WO3 (P21/c), Al substitutional on W / DFT-r2SCAN (remark: this charge state isn't settled) / Al local moment for q = +2 (PAW sphere): 0.00 μB / Al local moment for q = 0 (PAW sphere): 0.00 μB
O interstitial at the Σ5 (310)[001] symmetric tilt GB of CsCl-structured RuAl, 3.55 solute atoms per nm² / r2SCAN + Landauer transport (remark: this method missed its lab check on pure metals' clean boundaries; may not be converged) / change in specific resistance relative to the clean grain boundary: 0.58 fΩ m² / RA product: 2.96 fΩ m² / 1 − T̄ (T̄ = mean electron transmission probability): 79.5 % / area-normalized Landauer conductance: 0.2682 ×10¹⁵ S/m²
reaction Ni(iPr-amd)2* → Ni(CH3CH(CH3)NC(CH3)NC(CH3)CH3)(iPr-amd)* + H* on Al/Ni-terminated NiAl(110) precovered with 21.9 Ni per nm², 1.64 nm² cell, iPr-amd: N,N'-diisopropylacetamidinate / rev-vdW-DF2 (remark: this method missed its lab check on clean surfaces' barriers; the barrier may be far too high, as the path may not begin at the reactant's lowest pose; the surface itself rearranges) / activation energy (Ea) relative to the adsorbed reactant state: 0.95 eV / transition-state energy relative to the gas-phase reactant: -2.72 eV
ZnEt2 adsorbed on Si0.5Ge0.5(100), with OH on each dimer's Si and H on its Ge, on alternate sides of the row, coverage 0.82 per nm², intact / RPBE-D3//r2SCAN+rVV10 (remark: not checked against measurements; one random arrangement of the alloy; at best metastable, as a reacted form is lower in r2SCAN+rVV10) / binding energy to the surface (negative if bound): -0.73 eV
gaseous Ir(cod)(C5H5), from the crystal with space group P21/c, 4 formula units per primitive cell, hypothetical packing copied from the Co analogue / rev-vdW-DF2 / dipole moment: 0.74 D / d_avg(Ir–C): 2.202 Å
atomic H coadsorbed with 2.0 preadsorbed CN per nm² on Ru(0001), 1.02 nm² cell / rev-vdW-DF2 / shortest H–Ru bond length between adsorbate and surface: 1.90 Å
[Pt(NH3)2(OH)(H2O)]⁺ dissolved in water, square planar, singlet / B3LYP-D4/C-PCM with no outer waters / largest harmonic vibrational wave number ν̃: 3779 cm⁻¹
amorphous In-Ga-O with In:Ga = 1:5, O atom (of a hydroxyl; neighbours Ga at 1.86 Å (which has 4 O), Ga at 1.96 Å (5 O); H at 0.982 Å; 0.98 Å from the defect) at interstitial H (charge +1; as a hydroxyl; nearest metals Ga at 2.3 Å, Ga at 2.4 Å, Ga at 2.5 Å, Ga at 2.8 Å and Ga at 3.4 Å) / HSE06 ΔSCF on r2SCAN geometries (remark: a learned potential made the glass; includes a lasting rearrangement of the glass; without the cell's charged background, about 0.2 eV higher per unit of positive charge) / core-electron binding energy shift ΔCEBE of O 1s from the O mean in the defect-free film: 1.37 eV
reaction IrCp(CO)2* → Ir(cyclo[CCHCHCHCH])(CO)2* + H* on Si-terminated IrSi(011) (axes b < a < c) / r2SCAN+rVV10//rev-vdW-DF2 (remark: this method puts whole depositions too far uphill) / energy of reaction with all species adsorbed separately: -0.59 eV
gas-phase dissociation GaMe2(OEt) → GaMe2 + OEt / CCSD(T)//ωB97X-D3(BJ) (remark: not checked against measurements; a structure keeps a stray imaginary mode) / bond dissociation energy (BDE) at 0 K: 4.22 eV
m-HfO2, Re substitutional on Hf, net spin 1 μB at charge +2 and 2 μB at charge +1 / DFT-HSE06 (remark: the host also self-traps holes; from an extrapolated curve; such barriers missed their lab check, and real ones can be far lower) / hole capture barrier Eb (classical, CCD, initial charge state q = +1): 0.25 eV
pristine (001) facet of anatase TiO2, surface O atom (bonded to 3 Ti; 0.9 Å below the surface's top heavy atom; one of 9 alike) / r2SCAN+rVV10 (remark: the real surface's full reconstruction is left out) / shortest O-Ti bond distance: 1.94 Å / max. O-Ti bond distance: 1.96 Å
monoclinic ZrO2 (P21/c), Cl on O's site next to interstitial H, in its lowest form at each charge / DFT-r2SCAN (remark: the supercell may bias an open shell's anisotropy; not checked against measurements) / change in formation energy per unit tensile biaxial strain in the (001) plane for charge state -1 with the Fermi level at the valence band maximum: -237 meV/% / dE^f/dε under [100] uniaxial tension, charge state -1, EF = EV: -84 meV/%
2,2,6,6-tetramethyl-3,5-heptanedione (enol) adsorbed on amorphous SiO2 with 4.1 F per nm², coverage 0.69 per nm², intact / r2SCAN+rVV10 (remark: one small patch, and a learned potential made the glass; the surface is metastable, as it has a lower form) / d_min(H_ads···O_surf), nonbonded: 2.40 Å / largest Δr(C–C) upon adsorption: 0.013 Å
InGaZnO4 (P2/m), vacancy on the Ga sublattice, Ga and Zn ordered in rows, charge -2, spin 1/2, about Cs symmetry, nucleus: Ga with 5 O at 1.82 to 2.18 Å, 3.92 Å from the atom with the most spin, mean of 2 alike / DFT-HSE06 (remark: this charge is never the stable one; a lower, rearranged state exists; the state is in doubt; the isotropic part lacks core polarization) / ⁶⁹Ga A-tensor eigenvalue of least magnitude: -3.83 MHz / ⁶⁹Ga A-tensor eigenvalue of intermediate magnitude: -5.82 MHz / ⁶⁹Ga A-tensor eigenvalue of largest magnitude: -6.25 MHz
HfO2 with the monoclinic P21/c structure, Cr acceptors on 12.5% of the cation sublattice, O-site vacancies (3.12%) providing charge compensation, stress-free, one quasi-random Hf28Cr4O62 cell / DFT-HSE06 (remark: not checked against measurements) / computed bandgap energy (counting any defect levels): 3.6 eV
isolated neutral Li–Ta diatomic system, lowest electronic state found / scalar-relativistic r2SCAN / ΔE from the lowest to the next-lowest electronic configuration found at R = 0.125 Å: 0.01 eV / ΔE from the lowest to the next-lowest electronic configuration found at R = 0.15 Å: 0.03 eV / ΔE from the lowest to the next-lowest electronic configuration found at R = 0.2 Å: 0.04 eV / ΔE from the lowest to the next-lowest electronic configuration found at R = 0.25 Å: 0.05 eV / ΔE from the lowest to the next-lowest electronic configuration found at R = 0.3 Å: 0.12 eV / ΔE from the lowest to the next-lowest electronic configuration found at R = 0.35 Å: 0.07 eV
the reaction SiH2* → SiH* + H* on Mo(321) / harmonic transition-state theory on r2SCAN+rVV10//rev-vdW-DF2 (remark: the same calculation in rev-vdW-DF2 missed its lab check on barriers; the saddle is mainly another motion than the bond's breaking) / log10 of the forward rate constant in s⁻¹ at 200 °C: 11.3 / log10 of the forward rate constant in s⁻¹ at 300 °C: 11.6 / log10 of the forward rate constant in s⁻¹ at 400 °C: 11.8 / log10 of the reverse reaction rate per site in s⁻¹ at unit coverages and 300 °C: 6.4
gas-phase reaction Ag(NEtMe) → Ag(NHMe) + C2H4 / ωB97M(2)//PBE0-D3(BJ) (remark: not checked against measurements; the program warned about an electronic state) / HTS − H_reactants at 298 K, single step: 216.7 kJ mol⁻¹
gaseous TiOBr⁻, triplet, anion of: bromooxotitanium / ωB97X-D3(BJ) / titanium–oxygen distance: 1.643 Å / titanium–bromine distance: 2.540 Å / angle Br-Ti-O: 128 degrees
gaseous Fe(iPr-fmd)2, iPr-fmd: N,N'-diisopropylformamidinato / ωB97M(2)//PBE0-D3(BJ) / ET − EQ: 5.9 kJ mol⁻¹
zinc-blende GaAs (F-43m), H on As's site, charge -2, H relaxed off the site, like an interstitial beside a vacancy, no free-carrier scattering, 1e20 defects/cm³ / PBEsol (partly with r2SCAN force constants) + T-matrix and Boltzmann transport (remark: the same calculation in r2SCAN missed its lab check on dopants that give free carriers; the defect's scattering is probably a little low; may not be converged in the phonon mesh; from a small supercell, whose images affect the defect strongly; rough, as an atom is too loosely held to be harmonic; rough, as it relaxed to another structure than r2SCAN's; that move may be an artifact of one k-point; rough, as its distortion may be an artifact of one k-point) / lattice thermal conductivity κL at 200 K: 11.8 W/(m·K) / lattice thermal conductivity κL at 400 K: 8.43 W/(m·K) / lattice thermal conductivity κL at 600 K: 6.62 W/(m·K)
Cu adatom at a close-packed step on Cu(100) with Zn at alternate step-edge sites / r2SCAN+rVV10 (remark: the added element's arrangement is assumed) / closest Cu contact distance at the base of the step: 2.37 Å / Bader charge at the foot of the step: -0.01 e / absolute Hirshfeld spin moment at the foot of the step: 0.00 μB
gas-phase dissociation Zr(NEt2) → Zr + NEt2 / B2GP-PLYP-D3(BJ)//ωB97X-D3(BJ) (remark: not checked against measurements; a ground state's spin is unsure; an atom's spin-orbit lowering may be too small) / bond dissociation energy (BDE) at 0 K: 3.51 eV
4H-SiC (P63mc), Ag substitutional on Si, on the hexagonal site of Si, net spin 1 μB at charge -2 and 0 μB at charge -3, in a metastable form at charge -3 / DFT-HSE06 / charge-state transition level (3-/2-) referenced to the VBM: 2.52 eV / charge-state transition level (3-/2-) under the CBM: 0.62 eV
OH-covered bixbyite-type In2O3(111) with 3.4 nm⁻² bridge-bonded OH, after one-for-one F-for-OH exchange of 3.4 OH nm⁻², removal of one surface atom as InF3(g), 1.78 nm² cell / r2SCAN+rVV10 (remark: not checked against measurements; an upper bound) / minimum removal energy over the sites sampled, any ligands coming from the surface: 7.75 eV
B20 PtAl (P213) / RPBE (remark: not checked against measurements) / ballistic conductance per unit area across the (001) plane: 0.229 ×10¹⁵ S/m² / ballistic conductance per unit area across the (110) plane: 0.224 ×10¹⁵ S/m² / ballistic conductance per unit area across the (111) plane: 0.230 ×10¹⁵ S/m² / ballistic conductance per area, mean over all planes: 0.227 ×10¹⁵ S/m²
Mg2Rh (I4/mmm), r2SCAN structure / LAK + Boltzmann transport with a constant mean free path (remark: the same calculation in r2SCAN missed its lab check) / ordinary low-field Hall coefficient RH for B ∥ a at 295 K (negative for electrons): 0.750 ×10⁻¹⁰ m³/C / ordinary part of the weak-field Hall coefficient at 295 K for H//c (RH < 0 if electron-like): 3.41 ×10⁻¹⁰ m³/C / ordinary ⟨RH⟩ (295 K, B → 0, orientation average): 1.64 ×10⁻¹⁰ m³/C
solid Al2(tmeda)(Me)6, molecular crystal, space group P21/c, 2 formula units per primitive cell / PBE0-D4//rev-vdW-DF2 (remark: the same calculation in rev-vdW-DF2 missed its lab check on differences between like compounds) / ΔE_sub (static, no vibrations): 120.8 kJ mol⁻¹ / heat of sublimation at 298 K: 115.1 kJ mol⁻¹ / static sublimation energy (D4 dispersion term only): 107.3 kJ mol⁻¹
fluorinated Y2O3(111) surface of the bixbyite phase at a F coverage of 3.1 nm⁻², reaction YCl3* → Y vacancy + YCl3(g) at a top Y atom (originally bonded to 3 O and 3 F), 1.94 nm² cell / RPBE//r2SCAN+rVV10 (remark: not checked against measurements; a state may be metastable) / etch product desorption energy: 5.65 eV
the gas-phase ion-pair formation e⁻ + Co(tmeda) → Co⁻ + tmeda⁺ + e⁻, tmeda: tetramethylethylenediamine / r2SCAN-D4//ωB97X-D3(BJ) (remark: not checked against measurements; a ground state's spin is unsure) / thermodynamic threshold (T = 0 K): 6.87 eV
H atom transfer from adsorbed N(CH3)2 to the Al-terminated Al3Ta(110) surface, leaving CH3NCH2* / rev-vdW-DF2 / breaking C-H bond distance at the TS: 1.99 Å / imaginary frequency of the transition state (magnitude, rigid slab): 177 cm⁻¹ / net QTAIM charge on the adsorbate in the transition state: -0.89 e / ZPE difference between transition state and initial state: -0.16 eV